Simulation summary

Calculations on the band of the bend of CH bonded to two C and Ru (mixed with the C-C stretch of CH bonded to two C and Ru; the 3rd highest in wavenumber of 6 such; 2 modes per cell) at the reacting site after the step O-H* + RuCp2 → O-Ru(C5H5)* + CpH on hydroxylated monoclinic HfO2(-111), with 2.3 terminal OH and 2.3 bridging OH per nm² (1.3 nm² cell) with r2SCAN+rVV10 (remark: not checked against measurements; the product may have lower forms) yield an IIR per cell (E ⊥ surface) of 0.0 km/mol.